Calculated properties

NaSc2AsS2(0001) (R3m, #160) by r²SCAN (remark: may be polar) => surface energy 1.10 J/m2
diamond-cubic Ge (Fd-3m), (211) surface by r²SCAN => surface energy 1.25 J/m2; vs measured: Ge (Fd-3m): surface energy = 1.06 J/m² ({111} implied)
K2Pb3ThF12 (P-6), (10-12) surface by r²SCAN => surface energy 0.45 J/m2
Th3P4-type Th3Sb4(611) by r²SCAN (remark: may be polar) => surface energy 1.00 J/m2